Formula, Symmetry, System, Functional, Remark, ⁵⁵Mn quadrupole coupling constant CQ [MHz]
monoclinic ZrO2, P21/c, "Mn on Zr's site, charge +1, spin 2, about C1 symmetry, nucleus: Mn with 6 O at 1.83 to 2.05 Å, part of the defect and with the most spin", PBEsol on HSE06 geometries, not checked against measurements, 16.3